Simulation summary

PtTe (R-3m, rhombohedral) by MS2 => formation energy from the elements -0.37 eV atom⁻¹
mercuric sulfate (Pmn21, orthorhombic) by DFT-HSE06 => formation energy from the elements -1.08 eV atom⁻¹; vs experiment: formation enthalpy = -707.5 kJ/mol (298 K)